We ran HSE06 on r2SCAN+rVV10 geometries on beryllium and hafnium co-doped GaN, hexagonal BN-like polymorph with planarity enforced, 16.7% and 16.7% of cation sites respectively (stress-free, Ga32Be8Hf8N48 SQS supercell, one configuration) (remark: this method missed its lab check) and found that its calculated band gap (counting any defect levels) is 2.37 eV.
We ran r2SCAN on substitutional N on an O site with added F near the amorphous Al2O3/amorphous InGaZnO4 interface (z = 6.5 Å into amorphous InGaZnO4, with z = 0 at interface 1) (remark: one site in one model; includes a wider rearrangement of the stack; its depth differs with its charge; not checked against measurements) and found that its binding energy (positive if bound) relative to a free F atom (charge +1 before and after) is 4.13 eV, its binding energy (positive if bound) relative to a free F atom (charge 0 before and after) is 4.52 eV and its binding energy (positive if bound) relative to a free F atom (Fermi level at the CBM of amorphous InGaZnO4) is 3.98 eV.
When a Zn atom (bonded to 4 O at 1.94 to 2.10 Å) (the higher in coupling of 2 such) in amorphous In-Zn-O with In:Zn = 1:3 (pristine structure from quench run 5) is calculated with r2SCAN (remark: such values missed their lab check; a learned potential made the glass), the quadrupole coupling C_Q of ⁶⁷Zn is -19.7 MHz and the field-gradient asymmetry η is 0.63.
When a C atom (bonded to 2 H and 2 C; C-C 1.52 Å) of gaseous butanal (molecule in vacuo) is calculated with all-electron r2SCAN ΔSCF on r2SCAN+rVV10 geometries, the core-level C 1s binding-energy shift (relative to C bonded to 4 H in gaseous CH4) is 0.02 eV.
When TaN (space group P-6m2) (WC-type, (11-20)[0001] shear, other stress components relaxed) is calculated with r2SCAN, the stiffness of the softest long-wavelength acoustic wave (at 14% shear strain) is 102.6 GPa.
When a Zn atom (neighbours O at 1.97, 2.00 and 2.03 Å; H at 1.64 Å; nearest metal Zn at 2.97 Å; 1.64 Å from the defect) at interstitial H (charge -1; as H on metal; nearest metals Zn at 1.6 Å, Zn at 1.8 Å, Zn at 2.9 Å, In at 2.9 Å and In at 3.1 Å) in amorphous In-Zn-O with In:Zn = 2:1 is calculated with r2SCAN (remark: such values missed their lab check; a learned potential made the glass; usually not the lowest form at this charge), the quadrupole coupling C_Q of ⁶⁷Zn is -14.6 MHz and the field-gradient asymmetry η is 0.37.
When the reaction SiH4* + F* → SiH3* + HF* on Si-terminated Mo3Si(110) precovered with 17.7 F per nm² (lateral cell area: 1.35 nm²) is calculated with rev-vdW-DF2 (remark: this method missed its lab check on clean surfaces' barriers; the surface itself rearranges; it may split as it lands; the layer rearranges into a higher form than its reference, and a lower one may exist; only an estimate, as no saddle converged), the activation barrier from the separately adsorbed reactants is 2.58 eV.
We ran LAK on r2SCAN geometries on a Ga atom (bonded to 4 O; 3.73 Å from the defect) at an O vacancy holding one H (charge +1; as H on metal; the missing O was bonded to 1 In, 1 Ga and 2 Zn; nearest metals Ga at 1.9 Å, Zn at 2.3 Å, In at 2.5 Å, Zn at 2.6 Å and Ga at 3.2 Å) in amorphous mixed oxide of indium, gallium and zinc in the atomic proportions 3:2:1 (remark: such values missed their lab check; a learned potential made the glass; includes a lasting rearrangement of the glass) and found that its quadrupole coupling C_Q of ⁷¹Ga is -22.3 MHz.